Calculations on orthorhombic Ga3AlPBi2As in Pmm2 with WC (remark: doubtful: it includes the strain energy of another functional's geometry) yield an energy of mixing from Ga3AlPAs3 and Ga3AlPBi3 in the Pmm2 structure of 49.49 meV/atom. With r2SCAN meta-GGA, we obtain for Ga3AlPBiAs2 in Pm an energy of mixing from Ga3AlPAs3 and Ga3AlPBi3 in the Pmm2 structure of 37.84 meV/atom.